## Ge9C (R3m), -0.8% uniaxial strain parallel to [0001]
r2SCAN results
volume per atom: 20.6 A^3/atom

## VPd3 (Pm-3m)
WC results
remark: not the ground state
DOS within ~0.2 eV of EF: 1.192 states/eV per atom
⟨vF⟩: 2.190 10⁵ m/s
DOS spin polarization near EF: 88.78 %
maximum atom-resolved spin moment: 1.339 Bohr magnetons